Computed values

At the SevenNet-0+D3(BJ) (machine-learned potential) level, K2CaGe2S4 (C2/m) shows an E_f of -1.18 eV per atom. At the r2SCAN level, SnAl2Fe3 (No. 164) shows a V/N of 13.8 Å³/atom.